Formula; Symmetry; Theory; Result
KAlP2S7; C2, No. 5; DFT-r2SCAN; "m_h at 2° to the (100) plane normal 2.0 m₀; valence-band hole effective mass at an angle of 2° to c 3.2 m₀; b-axis hole effective mass 4.8 m₀"
Cs2ReO2F4; C2/m; DFT-r2SCAN; b-axis hole effective mass 9.7 m₀